the gas-phase dissociation SiF2(OMe)⁺ → SiF(OMe) + F⁺ by ωB97M-V//ωB97X-D3(BJ) (remark: not checked against measurements) -> energy of dissociation at 0 K 13.96 eV
fragmentation of gaseous CHF2I⁺ to CF2I⁺ and a neutral H atom by ωB97M-V//ωB97X-D3(BJ) (remark: not checked against measurements) -> energy of dissociation at 0 K 2.36 eV
breakup of the free Mg(SiH3)2⁻ ion into separated Mg(SiH3) and SiH3⁻ fragments by ωB97M-V//ωB97X-D3(BJ) (remark: not checked against measurements) -> energy of dissociation at 0 K 1.82 eV
Cl⁻ + Mg(NCO) dissociation channel of isolated MgCl(NCO)⁻ by ωB97M-V//ωB97X-D3(BJ) (remark: not checked against measurements) -> energy of dissociation at 0 K 2.29 eV
gas-phase dissociation SiMe2(vinyl)⁻ → SiMe2 + C2H3⁻ by ωB97M-V//ωB97X-D3(BJ) (remark: not checked against measurements) -> energy of dissociation at 0 K 3.35 eV
gas-phase dissociation CF2=CH⁺ → CF2 + CH⁺, parent molecule: 2,2-difluorovinyl radical by ωB97M-V//ωB97X-D3(BJ) (remark: not checked against measurements; a ground state's spin is unsure) -> energy of dissociation at 0 K 5.37 eV
gas-phase dissociation MoCpMe⁻ → MoMe⁻ + Cp by ωB97M-V//ωB97X-D3(BJ) (remark: not checked against measurements) -> energy of dissociation at 0 K 3.27 eV
the gas-phase dissociation B(iPr)Cl2⁺ → BCl2⁺ + iPr by ωB97M-V//ωB97X-D3(BJ) (remark: not checked against measurements) -> energy of dissociation at 0 K 1.62 eV
the gas-phase dissociation IrH(PF3)4⁻ → Ir(PF3)4⁻ + H by ωB97M-V//ωB97X-D3(BJ) (remark: not checked against measurements) -> energy of dissociation at 0 K 0.43 eV
gas-phase dissociation ScCl3(NCMe)⁺ → ScCl2(NCMe) + Cl⁺, NCMe: acetonitrile by ωB97M-V//ωB97X-D3(BJ) (remark: not checked against measurements) -> energy of dissociation at 0 K 8.23 eV
gas-phase dissociation ZrPhCl3⁻ → ZrCl3⁻ + Ph by ωB97M-V//ωB97X-D3(BJ) (remark: not checked against measurements; a ground state's spin is unsure) -> energy of dissociation at 0 K 3.48 eV
gas-phase dissociation HfCp2F2⁻ → HfCp2F⁻ + F by ωB97M-V//ωB97X-D3(BJ) (remark: not checked against measurements; more diffuse functions might bind the anion more; the ion is at best metastable; a dipole-bound anion wouldn't show in this basis) -> energy of dissociation at 0 K 5.90 eV
breakup of the free Co(CO)(NO)(N2)⁻ ion into separated Co(CO)(N2) and NO⁻ fragments by ωB97M-V//ωB97X-D3(BJ) (remark: not checked against measurements; the double hybrid and the other functionals disagree; spin-contaminated) -> energy of dissociation at 0 K 2.55 eV
reaction GeH2(NH2)⁺(g) → GeH(NH2)(g) + H⁺(g) by ωB97M-V//ωB97X-D3(BJ) (remark: not checked against measurements) -> energy of dissociation at 0 K 8.28 eV
the gas-phase dissociation CdS⁺ → Cd + S⁺ by ωB97M-V//ωB97X-D3(BJ) (remark: not checked against measurements) -> energy of dissociation at 0 K 3.38 eV
the gas-phase dissociation ZrCl4⁻ → ZrCl3 + Cl⁻ by ωB97M-V//ωB97X-D3(BJ) (remark: not checked against measurements) -> energy of dissociation at 0 K 2.96 eV